First-principles data

We ran DFT-PBEsol on Hf$_4$GeSi (No. 97) and found that its mean atomic volume is 18.6 Å^3/atom. When the (100) surface of PtAg2 (P2/m) (6.9 Å film) is calculated with DFT-r2SCAN, the DOS within ~0.2 eV of E$_F$ is 0.408 states/eV per atom.